[r2SCAN] TaNb2Pd(112) surface (space group No. 65): surface energy γ = 2.27 J/m2
[r2SCAN] Ni2ZnGe2(10-10) surface (space group No. 164), without spin polarization: surface energy γ = 1.10 J/m2
[r2SCAN+U] rhombohedral lanthanum orthoferrite(01-18) surface: surface energy γ = 1.33 J/m2
[r2SCAN] Mg8Cd15SnS24 (space group P1), (-111) surface: surface energy γ = 0.43 J/m2